| Compound | Space group | Theory | Energy of formation [eV per atom] |
|---|---|---|---|
| Be3HCl5 | Cc, No. 9 | r²SCAN+rVV10 | -1.37 |
| AgBiSn2Se4 | R-3m | r²SCAN+rVV10 | -0.37 |
| SnF3 | R-3 | GGA-PBE | -2.41 |
| Li7AlSi2 | P21/m | GGA-PBE | -0.26 |
| Mg2CdZnS4 | Pm, No. 6 | HSEsol | -1.21 |
| Cs2FeSbSe5 | C2/m | r²SCAN+rVV10 | -0.74 |
| Ho2TmNbO7 | Cm, No. 8 | GGA-PBE | -3.35 |
| BiBO3 | Ama2, No. 40 | r²SCAN+rVV10 | -1.98 |